DFT results

trigonal SrCaAu2P2 in P-3m1 | DFT-PBEsol | formation enthalpy -0.94 eV/atom
trigonal SiGe4C in P3m1, uniaxially strained by +1.5% along [1-100] | DFT-PBEsol | softest optical mode frequency at q = 0 (negative if unstable) 62.36 cm-1